First-principles data

Compound & Case & Functional & Remark & Segregation energy from the same defect in bulk TiSi2 (negative if bound) [eV] \\
\hline
diffusion of the pair of substitutional Cl and a vacancy on Si sites along the coincidence interface of C54 TiSi2(001) with Si-terminated 3C-SiC(111) & 3 surface cells matched to 7, twisted by 10.7°, SiC under 1.6% and 1% strain, shortest axis taken as a and longest as c & DFT (PBEsol) & the same calculation in r2SCAN missed its lab check; an idealized interface & -2.84 \\
diffusion of the pair of substitutional Mo and a vacancy on Ti sites along the (131) twin boundary in C54 TiSi2 & with a the shortest axis and c the longest & DFT (r2SCAN) & not checked against measurements & -1.11 \\